Simulation summary

monoclinic tantalum niobium molybdenum sulfide (TaNbMoS6) in Cm, #8 / PET-MAD-S 1.6 (machine-learned potential) (remark: doubtful: it includes the strain energy of another functional's geometry) / formation energy: -1.1 eV/atom
VPtAl in P63/mmc, spins alternating (10-10) planes / DFT (PBEsol) / theoretical density: 10.71 g cm⁻³ / mean nearest-neighbour (NN) spacing: 2.535 Å
cubic lithium zirconium cobalt silicide (LiZrCoSi) in F-43m, #216 / optB86b-vdW / calculated E_gap: 1.2 eV
monoclinic zirconium titanium platinum silicide (ZrTi2PtSi4) in Pm, #6, (001) in-plane biaxial strain of -0.8% / r2SCAN meta-GGA / density of states N(E) averaged over approximately E_F ± 0.2 eV: 0.455 states/eV per atom / strain energy: 1.496 meV per atom / direction-averaged in-plane stress σ_ip (positive for tension): -1.811 GPa
hexagonal intermetallic MgZrNi in P-62m, #189 / DFT (PBEsol) (remark: without LO-TO splitting) / highest optical phonon frequency at Γ: 339 cm⁻¹
MgZrO3 in Amm2 / DFT (PBEsol) / theoretical density: 3.868 g cm⁻³ / mean nearest-neighbour (NN) spacing: 1.948 Å / cell parameter a: 3.850 Å / cell parameter along the b axis: 5.649 Å / unit cell dimension c: 6.456 Å / average distance from the Mg site to its 5 nearest neighbors: 2.236 Å
orthorhombic intermetallic CaIrPb2 in Cmcm, #63, (001) in-plane biaxial strain of +1% / r2SCAN meta-GGA / density of states N(E) averaged over approximately E_F ± 0.2 eV: 0.480 states/eV per atom / strain energy: 1.013 meV per atom / direction-averaged in-plane stress σ_ip (positive for tension): 0.703 GPa
dry ice (carbon dioxide) / r2SCAN+D3(BJ) (remark: doubtful) / hole effective mass m_h* harmonically averaged over directions: 4.491 m_e
C12H12N2S2 in P-1 / PET-MAD-S 1.6+D3(BJ) (machine-learned potential) / volume: 10 Å³ per atom
tetragonal strontium magnesium sulfide (Sr4MgS5) in I4/mmm, #139 / DFT (PBEsol) / lowest optical phonon frequency at Γ (imaginary shown as negative): -128.9 cm⁻¹ / ⟨ε_∞⟩: 5.111 / static refractive index n(0) averaged over directions: 2.261 / optical birefringence (extraordinary minus ordinary): -0.001
monoclinic cobalt(III) selenide in P21/m, #11, +1% axial strain in the [001] direction / r2SCAN meta-GGA / cell parameter a: 6.127 Å / cell parameter along the b axis: 3.487 Å / unit cell dimension c: 8.364 Å / theoretical density: 6.776 g cm⁻³ / mean nearest-neighbour (NN) spacing: 2.348 Å / shortest Co–neighbor distance in the first coordination shell: 2.324 Å
tetragonal Sr4OSe3 in P4/mmm, #123 / DFT (PBEsol) / hole effective mass m_h* harmonically averaged over directions: 0.452 m_e